Q: What does r²SCAN+U give for FeSbO4 (Cmmm)?
A: The magnitude of the Fe spin magnetic moment with spin-orbit coupling is 4.03 μ_B.

Task: estimate the DFT-r2SCAN result for Mg4RhPdGe2 (P-6m2).
Answer: ε2 at 3 eV excluding the intraband (Drude) term 11 and ε2 at 5 eV excluding the intraband (Drude) term 7.3